{"formula": "TiNiAl2", "sg": "I4/mmm, tetragonal", "case": "uniaxially strained by +4.5% along [001]", "xc": "MEAM (force field)", "remark": "doubtful: it relaxed to a cell whose proportions differ from the given one's by over 8%", "lowest q = 0 optical phonon frequency ν_opt (minus sign if imaginary) [1/cm]": 124.7}
{"formula": "SbSe2F", "sg": "P4_2/mmc, tetragonal", "xc": "SevenNet-0 (machine-learned potential)", "lowest q = 0 optical phonon frequency ν_opt (minus sign if imaginary) [1/cm]": -306.4}
{"formula": "Mg2TiSiO6", "sg": "R3, rhombohedral", "xc": "LDA", "remark": "doubtful", "lowest q = 0 optical phonon frequency ν_opt (minus sign if imaginary) [1/cm]": 253.7}
{"formula": "LuTiSi", "sg": "P4/nmm, tetragonal", "xc": "r²SCAN", "lowest q = 0 optical phonon frequency ν_opt (minus sign if imaginary) [1/cm]": 95.39}